DFT results

rev-vdW-DF2 run on Ni(CH2CHCH2)Cp adsorbed on Al/Ni-terminated NiAl(110) precovered with 4.3 C2H5 per nm², cell cross-section 0.94 nm^2 (remark: this method missed its lab check on clean surfaces) finished: E_f relative to CpNi(allyl)(g) = -0.38 eV, change in adsorbate binding energy from the clean surface (positive = weakened, negative = strengthened) = 0.22 eV
DD-PBE0 on HSE06 geometries run on cubic In₂O₃, defect pair of In-site Mg and In-site Ga (Mg_In–Ga_In), charge 0, spin 1/2, on the In site with 6 O at a mean 2.18 Å and the In site with 6 O at a mean 2.19 Å, about C1 symmetry, nucleus: Mg with 6 O at 2.09 to 2.19 Å, part of the defect, 2.15 Å from the atom with the most spin (remark: a lower, rearranged state exists; the isotropic part lacks core polarization) finished: ²⁵Mg isotropic hyperfine coupling constant = 3.58 MHz, axial component b of the ²⁵Mg hyperfine tensor (A∥ = A_iso + 2b) = -0.23 MHz
r²SCAN+rVV10//rev-vdW-DF2 run on Al(CH3)Cl2 adsorbed on Al/Co-terminated CoAl(110) precovered with 13.2 Al per nm², 0.91 nm² cell (remark: the same calculation in rev-vdW-DF2 missed its lab check on clean surfaces; a bond is so stretched that an adsorbate may be little more than its pieces; the slab's lower magnetic state isn't used) finished: adsorption energy (negative values indicate binding) = -2.23 eV
HISS run on monoclinic Ga₂O₃, O-site Se (Se_O), 3-coordinate O site, mean O–Ga bond length 1.91 Å, spin-only moments 1 μB (charge +3) and 0 μB (charge +2) (remark: one charge is never the lowest (negative U); such values missed their lab check) finished: vertical emission energy for radiative capture of an electron by the defect in charge state +3 = 2.81 eV, vertical defect-to-conduction-band transition energy, initial charge +2 = 5.29 eV
DFT (LDA) run on cubic rocksalt (B1) GaN with magnesium and molybdenum substituting 6.25% and 2.08% of the cations, respectively, unstressed, disorder represented by a single Ga₄₄Mg₃MoN₄₈ quasirandom cell (remark: the same calculation in r2SCAN+rVV10 missed its lab check) finished: total energy relative to the wurtzite structure = 741.5 meV per formula unit
r²SCAN with HSE06 band edges run on ordered Mg₀.₁₂₅Zn₀.₈₇₅Se (F4̄3m), Fe interstitial (Feᵢ), alloy with ordered site occupancies, growth conditions best suited to forming the defect, μ_Fe − μ_Fe(elemental) = 0 eV (remark: a lower state may be missing; an unsure finite-size correction; not checked against measurements) finished: formation energy in the +3 charge state with the Fermi level at the valence band maximum = -0.15 eV
harmonic transition-state theory on optB88-vdW//rev-vdW-DF2 run on surface reaction CH₃CH(CH₃)OH(ads) → CH₃C(CH₃)OH(ads) + H(ads) on Mo(110) precovered with 2.3 ethylcyclopentadienyl groups per nm², cell cross-section 1.75 nm^2 (remark: the same calculation in rev-vdW-DF2 missed its lab check on clean surfaces' barriers; may be too fast, as any rise to the separated fragments isn't counted) finished: log₁₀ of the forward rate constant kf (s⁻¹) at 200 °C = 0.1, log₁₀ of the forward rate constant kf (s⁻¹) at 300 °C = 2.3, log₁₀ of the forward rate constant kf (s⁻¹) at 400 °C = 3.8, log10 of the reactive sticking probability at 300 °C, assuming no blocking by the layer = -8.9
hybrid DFT (HSE06) run on diamond (C), defect pair of a C self-interstitial and a substitutional Al impurity (Cᵢ–Al_C), most favourable atomic arrangement for each defect charge (remark: the spin is unsure) finished: (-1/-2) level relative to the valence band maximum = 3.98 eV, pressure coefficient of ε(-1/-2) − EV = 0 meV/GPa, pressure coefficient of the energy separation from the (-1/-2) level up to the CBM = 5 meV/GPa
HSE06 on r²SCAN geometries run on amorphous In-Ga-Zn oxide (In:Ga:Zn = 2:3:1), In atom (bonded to 6 O; 3.72 Å from the defect) at an O vacancy holding one H (charge +1; as H on metal; the missing O was bonded to 2 In and 2 Ga; nearest metals Ga at 1.9 Å, In at 2.3 Å, Ga at 2.5 Å, In at 2.8 Å and Ga at 3.6 Å) (remark: such values missed their lab check, which had only other elements; a learned potential made the glass) finished: ¹¹⁵In quadrupole coupling C_Q (eQV_zz/h) = -279 MHz
LAK ΔSCF on r²SCAN geometries run on amorphous InGaZnO_x (In/Ga/Zn molar ratio 1/2/1), O atom (of those within 4 Å) whose 1s level changes most at an O vacancy holding one H (charge +1) (remark: not checked against measurements; a learned potential made the glass; without the cell's charged background, about 0.2 eV higher per unit of positive charge; some sites include a lasting rearrangement of the glass) finished: average O 1s chemical shift from the mean oxygen binding energy in the defect-free film (24 sites) = 0.25 eV, O 1s core-level binding energy shift relative to the O average in the defect-free film (minimum over 24 sites) = -0.93 eV, highest of 24 site-resolved oxygen 1s binding-energy shifts, with the oxygen mean in the defect-free film taken as zero = 1.12 eV, ΔEB(O 1s) averaged over the 5 sites with a first coordination shell of 2 Ga and 1 Zn, measured from the mean O value in the film without defects = 0.29 eV, ΔEB(O 1s) averaged over the 3 sites with a first coordination shell of 2 In and 1 Ga, measured from the mean O value in the film without defects = 0.11 eV, site-averaged O 1s CLS in 1 In + 1 Ga + 1 Zn coordination (3 sites, site BE minus mean O BE in the defect-free film) = 0.27 eV
r²SCAN on r²SCAN+rVV10 geometries run on β-Si3N4(0001) with 6.0 F and 6.0 NH per nm², C atom (in C2H6N; bonded to 3 H and N; one of 2 alike) of reacted Zr(NMe2)4 (split into C6H18FN3Zr (with F from the slab, with no bond to the surface) and C2H6N (on Si)), coverage 0.67 per nm² (remark: other products may be lower) finished: C Bader charge (ground state) = 0.42 e, Q_Bader of C (final state, incl. core-hole charge) = -0.75 e, core-hole-induced increase in the adsorbate's Bader electron count (overestimates CT) = 0.12, initial-state C 1s CLS range over like atoms (max − min) = 0.28 eV
ωB97X-D3(BJ) run on the reactant complex of the gas-phase abstraction Ta(CH3O)5 + O → Ta(CH3O)4(HCHO) + OH, triplet finished: d(C–H) for the bond broken by the reaction = 1.10 angstrom, C-H Mayer bond order (bond broken by the reaction) = 0.97, distance between the O and H atoms that become bonded in the reaction = 2.80 angstrom, Mayer bond order of the O–H bond formed in the reaction = 0.00
transition-state theory with Eckart tunneling on ωB97M-V//ωB97X-D3(BJ) run on gas-phase oxidative addition Ru(acac)2(CO) + N2H4 → Ru(acac)2(NH2)2(CO), acac: acetylacetonate (remark: this method missed its lab check on rates; spin-contaminated; may be far slower at low pressure; the pair may be trapped as a complex) finished: base-10 logarithm of the limiting high-pressure rate constant k∞ in cm³ molecule⁻¹ s⁻¹ at 100 °C = -32.0, base-10 logarithm of the limiting high-pressure rate constant k∞ in cm³ molecule⁻¹ s⁻¹ at 200 °C = -28.3, base-10 logarithm of the limiting high-pressure rate constant k∞ in cm³ molecule⁻¹ s⁻¹ at 300 °C = -25.8, base-10 logarithm of the limiting high-pressure rate constant k∞ in cm³ molecule⁻¹ s⁻¹ at 400 °C = -24.0
LAK on r²SCAN geometries run on amorphous gallium-zinc oxide (1:1 Ga:Zn), O atom (bonded to 2 Ga and 2 Zn; 3.91 Å from the defect) at interstitial H (charge +1; as a hydroxyl; nearest metals Zn at 2.4 Å, Zn at 2.4 Å, Zn at 2.6 Å, Ga at 2.7 Å and Zn at 2.7 Å) (remark: such values missed their lab check; a learned potential made the glass; includes a lasting rearrangement of the glass) finished: C_Q (e²qQ/h) of ¹⁷O = -2.94 MHz
hybrid DFT (HSE06) run on interstitial H near the interface of HfO2 on GaN(0001), 4.6 Å into the amorphous HfO2 from interface 2, the N face, (000-1), of GaN against HfO2, bonded to 1 O at charge +1, bonded to 3 Hf at charge -1, Fermi level at the VBM of GaN, against H2 molecules (remark: one site in one model; the H stays a proton, with its electrons on the stack's own atoms; not converged with the cell's size; not checked against measurements) finished: E_form(q = 0) = 1.21 eV
r²SCAN+rVV10 run on N3≡Ga• dangling bond near the SiO₂/Al₀.₂₅Ga₀.₇₅N polar-face interfaces, 0.6 Å into the Al0.25Ga0.75N from interface 1, the metal face, (0001), of Al0.25Ga0.75N against SiO2, total charge 0, reaction: among the atoms of Ga• + H2O, a step that breaks Ga-O and O-H and forms Al-O, Ga-H, Ga-O and Ga-O (remark: one path at one site in one model; may include a change elsewhere in the stack; the reactants have a lower arrangement; not checked against measurements) finished: relative energy of the initial state (zero: separated neutral dangling bond and H₂O gas molecule) = -1.70 eV